DFT results

At the HSE level, GaN (P3m1) shows a magnetic moment of 0.0 μB per atom. At the HSE level, monoclinic Cs4SnO4 (P2_1/c) shows a calculated band gap of 4.0 eV. At the r²SCAN level, NaCu3HfTiO6 (P6322) shows a density of 5.89 g/cm³, an energy above competing phases of 41 meV/atom and a cohesive energy of 5.60 eV/atom. At the HSE level, tetragonal MgHfTeO6 (P4_2nm) shows a calculated band gap of 4.6 eV.